First-principles data

formula; space group; theory; remark; result
PbCd3Se2Te2; Amm2; PBEsol; -; "shear sound speed (polycrystalline) 1.432 km s⁻¹; θ_D from elastic constants 151.7 K"
Ti₂Pd₃; C2/m, #12; rev-vdW-DF2; doubtful: it includes the strain energy of another functional's geometry; formation enthalpy -0.58 eV per atom